{"formula": "SiH2Cl* decomposition to SiH2* + Cl* on the Si termination of C49-TiSi2(021) in the a < c < b cell setting", "xc": "RPBE//rev-vdW-DF2", "intrinsic activation energy of the surface step, from the adsorbed reactant [eV]": 0.81}
{"formula": "formation of iPr-amd* and SiH2* from SiH2N(C(CH3)(NCH(CH3)2))(CH(CH3)2)* on the (0001) surface of cobalt", "case": "iPr-amd: N,N'-diisopropylacetamidinate", "xc": "r²SCAN+rVV10//rev-vdW-DF2", "remark": "the same calculation in rev-vdW-DF2 missed its lab check; its magnetic state may differ from rev-vdW-DF2's; the barrier may be far too high, as the path may not begin at the reactant's lowest pose; further bonds break past the saddle", "intrinsic activation energy of the surface step, from the adsorbed reactant [eV]": 1.07}
{"formula": "the reaction SiH2Cl2* → SiHCl2* + H* on Co/Si-terminated CoSi(100)", "xc": "rev-vdW-DF2", "remark": "this method missed its lab check; it probably has a faster way to split", "intrinsic activation energy of the surface step, from the adsorbed reactant [eV]": 0.30, "apparent activation barrier, referenced to the gas-phase reactant [eV]": -1.36}
{"formula": "reaction cyclo[C(CH2CH3)CH2CHCHCHCH]* → PhEt* + H* on Mo(110)", "case": "PhEt: ethylbenzene", "xc": "optB88-vdW//rev-vdW-DF2", "remark": "the same calculation in rev-vdW-DF2 missed its lab check", "intrinsic activation energy of the surface step, from the adsorbed reactant [eV]": 0.10}
{"formula": "H–acac bond cleavage in adsorbed Hacac to give acac* and H* on the (10-11) face of Ru", "case": "Hacac: acetylacetone (enol), acac: acetylacetonate", "xc": "RPBE//rev-vdW-DF2", "intrinsic activation energy of the surface step, from the adsorbed reactant [eV]": 0.76, "apparent activation barrier, referenced to the gas-phase reactant [eV]": 0.59}
{"formula": "reaction dmap* → CH3CHCH2N(CH3)CH3* + O* on Ni/Si-terminated NiSi(111)", "case": "dmap: 1-dimethylamino-2-propoxide", "xc": "RPBE//rev-vdW-DF2", "remark": "further bonds break past the saddle", "intrinsic activation energy of the surface step, from the adsorbed reactant [eV]": 1.16}
{"formula": "NH2N* → NHN* + H* on Ir(111)", "xc": "optB88-vdW//rev-vdW-DF2", "remark": "the same calculation in rev-vdW-DF2 missed its lab check", "intrinsic activation energy of the surface step, from the adsorbed reactant [eV]": 1.02}
{"formula": "the reaction Ti(N(CH3)2)2(NH2)Cl* → Ti(N(CH3)2)2Cl* + NH2* on N/Ti-terminated TiN(100)", "xc": "rev-vdW-DF2", "remark": "this method missed its lab check", "intrinsic activation energy of the surface step, from the adsorbed reactant [eV]": 1.56}